Simulation summary

## Cs3Bi2I6Cl3 (P-3m1)
r²SCAN+rVV10 results
G-modulus: 8 GPa
Young's modulus (Y): 20 GPa

## stetindite (cerium(IV) orthosilicate), (100)-oriented surface
r2SCAN results
E_surf: 0.78 J/m2

## Cu2ZnGeS4 (CZGeS) (#7), (010)-oriented surface
HSE06, as a correction to r²SCAN+rVV10 results
ionisation energy (IE) of the most stable crystal face calculated with HSE06: 5.87 eV
HSE06 electron affinity: 3.82 eV

## N2SeS2O2 (C2/c), Ge on N's site
r²SCAN+rVV10, against HSE06's band edges results
energy of the defect's acceptor level (E_VBM = 0): 1.32 eV
distance of the deepest charge transition level from the closer band edge: 0.99 eV

## Ga1 Ge2 Li5 O8 (#9)
r2SCAN results
average volume per atom: 10.5 Å^3/atom

## Cu2TiSe3 (copper titanium selenide) (#12)
r2SCAN results
r2SCAN-calculated ε_inf: 15.12

## V5InC2 (vanadium indium carbide) (#71)
r2SCAN results
G-modulus: 104 GPa
Young's modulus (Y): 267 GPa

## LiBiO3 (lithium bismuthate) (#148)
HSE06 results
net magnetic moment μ: 0.00 Bohr magnetons per atom

## SrHg2Te3 (strontium mercury telluride) (#9), (010)-oriented surface
the study of adsorption in HSE06+D4 (starting from r²SCAN+rVV10's structures) results
ΔE_S* (HSE06+D4): -0.02 eV

## (010) As1 P1 Si1 Zn1 surface (#9)
r2SCAN results
E_surf: 0.86 J/m2

## LaBiO2I2 (Pmma), (001) surface
band alignment in G0W0 (on r²SCAN's bands) results
IP (G0W0, most stable surface): 7.81 eV
electron affinity from one-shot GW: 3.69 eV

## YCu2Sb2 (yttrium copper antimonide) (#63)
r2SCAN results
net magnetic moment μ: 0.00 Bohr magnetons per atom

## (011) As1 O1 Pr1 surface (#44)
r2SCAN results
remark: on the O side of (011), N next to Pr, H to O
energy of dissociatively adsorbed NH3 with adjacent fragments, using the r²SCAN functional: -0.15 eV

## TmFe4Ge2 (thulium iron germanide) (#136)
r2SCAN results
remark: 4f moments left out
net magnetic moment μ: 1.40 Bohr magnetons per atom

## (0001) As1 K1 Mg1 O4 surface (#148)
r2SCAN results
E_surf: 0.20 J/m2

## YNiGa4 (Cmcm)
r2SCAN results
average energy of a set of vacancies: 0.76 eV